DFT results

Neutral interstitial H (H_{i}) in PbP2O6 (space group #14) (72-atom supercell, referenced to the pure elements) was studied in vdW-DF (remark: doubtful: it includes the strain energy of another functional's geometry), where its ΔE_f equals 2.46 eV.
Within WC, Ti2MoAu (space group #123) is found to have a DOS within ~0.2 eV of E_F of 0.829 states/eV per atom and a mean magnitude of the group velocity on the Fermi surface of 3.464 10⁵ m/s.
Cs substituting for Ba in Ba2LaTaO6 (space group R-3) (25% Cs) was studied in DFT-HSE06 (remark: doubtful: the cell isn't fully relaxed), where its computed largest E_g near the Fermi energy equals 4.763 eV, its computed ε(lowest unoccupied) − ε(highest occupied) equals 0.000 eV, its net magnetic moment of the simulation cell (spin only) equals 1 μB and its maximum local spin moment equals 0.287 μB.
Within DFT-HSE06, Cd substituting for Sr (Cd_{Sr}) (8-fold site) in strontium hafnium oxide (space group #63) (1/8 substitution) (remark: doubtful: the cell's symmetry or starting geometry may have kept it from a lower structure) is found to have a substitutional energy of 4.97 eV.
Li substituting for Mg (Li_{Mg}) in MgAg2TeSe4 (space group #74) (1/4 substitution) was studied in DFT-PBEsol, where its substitutional energy equals 0.69 eV.
Within MS-PBEl, neutral antisite S on the Au sublattice (S_{Au}) in AuCu2AlS4 (space group #121) (32-atom supercell, referenced to the pure elements) (remark: doubtful: it includes the strain energy of another functional's geometry) is found to have a ΔE_f of 1.39 eV.
A neutral Ag vacancy (5-fold site) in Ag3As2O8 (space group P-1) (26-atom cell, from the pure elements) was studied in PET-OMAD-S (machine-learned potential), where its ΔE_f equals 1.44 eV.
Within DFT-r2SCAN, P substituting for O in corundum-type V2O3 (space group R-3c) (1 in 24) (remark: doubtful) is found to have a cell parameter a of 4.993 Å, a c of 14.16 Å, an average distance from the dopant site to its 4 nearest neighbors of 2.221 Å and a relative change in volume per atom of 1.727 %.
Within r2SCAN+rVV10, a neutral missing Na atom (v_{Na}) (site 3 of 4) in Na5InS4 (space group #11) (supercell of 40 atoms) (remark: doubtful: the moment doesn't fit the electron count, so bands are partly filled on this k-mesh) is found to have a net magnetic moment of the simulation cell (spin only) of 0.746 μB and a maximum local spin moment of 0.066 μB.
Within MVS, the (001) surface of InHBr (space group #12) (thickness t = 8.9 Å) is found to have an electron affinity (EA) of 2.61 eV.
The (101) surface of HfTa4Nb5 (space group #123) (thickness t = 6.4 Å) was studied in HISS, where its DOS within ~0.2 eV of E_F equals 0.916 states/eV per atom.
Within HSEsol, a (11-20) film of ScInS2 (about 7 Å thick (on the ordered crystal's own axes), with O for the outermost S) is found to have a computed band gap E_g of 1.85 eV.
N substituting for O (next to 2 Ta) in Ba2FeTaO6 (space group P4/mmm) (1 in 24) was studied in DFT-HSE06 (remark: not the ground state; doubtful), where its net magnetic moment of the simulation cell (spin only) equals 19 μB.
Within N12-SX, LuHOSe (space group #11) is found to have a computed lowest direct bandgap of 3.717 eV.
Within r2SCAN+D3(BJ)-ATM, a neutral Au vacancy in AuAlS2 (space group P42/m) (32-atom cell, from the pure elements) is found to have a ΔE_f of 1.35 eV.
Y5Zn2Bi (space group I4/mcm) was studied in DFT-HSE06, where its DOS within ~0.4 eV of E_F equals 0.617 states/eV per atom.